First-principles data

Within PBEsol on HSE06 geometries, a substitutional Pt impurity at the Hf site (Pt_{Hf}) in HZO in #7 (polar orthorhombic phase, Hf and Zr in alternate (001) planes, charge -3, spin 1/2, about C1 symmetry, nucleus: Zr with 7 O at 2.07 to 2.32 Å, 3.9 Å from the atom with the most spin) (remark: hardly checked against measurements for such a metal; this charge is never the stable one; the isotropic part lacks core polarization) is found to have an axial ⁹¹Zr hyperfine coupling b (A∥ = a + 2b) of -1.88 MHz.
Within r²SCAN on HSE06 geometries, the Al–vacancy complex (Al_{Zr}–v_{O}) in monoclinic zirconia (charge 0, spin 1/2, on the O site with 3 Zr at a mean 2.09 Å, about C1 symmetry, nucleus: Zr with 7 O at 2.07 to 2.29 Å, 3.4 Å from the atom with the most spin) (remark: hardly checked against measurements for such a metal; the orbital term is left out, and may be large; the isotropic part lacks core polarization; in a test radical the isotropic part was over 25% off the all-electron value) is found to have an axial ⁹¹Zr hyperfine coupling b (A∥ = a + 2b) of 0.46 MHz.